Calculated properties

crystal	space group	system	theory	result
rock salt VN	Fm-3m	-	r²SCAN+D3(BJ)	density of states within about 0.4 eV of the Fermi energy 0.849 states/eV per atom
W2HfTiSi2Ge6	C2	-	DFT-r2SCAN	density of states within about 0.4 eV of the Fermi energy 0.326 states/eV per atom; mixing enthalpy with respect to C2 WTiSiGe3 and C2 WHfSiGe3 1.971 meV atom⁻¹
ruthenium aluminum boride (Ru4Al3B2)	P4/mmm	-	DFT-r2SCAN	density of states within about 0.4 eV of the Fermi energy 0.256 states/eV per atom
Hf-Ni-Cu compound HfNi2Cu	I4/mmm	Sc dopant on a Hf site, substituted fraction x = 1/8	r²SCAN+rVV10	density of states within about 0.4 eV of the Fermi energy 0.394 states/eV per atom